Crystal, System, Method, Remark, "ε(+1/-1) − E_VBM, GaN [eV]"
interstitial H near the interface of SiO2 on the polar faces of GaN, "in GaN, 5.0 Å from the Ga-face GaN(0001)/SiO2 interface (no. 1), bonded to 1 N for q = +1 and 3 Ga for q = -1", r2SCAN, one site in one model; the same calculation in HSE06 missed its lab check, 2.24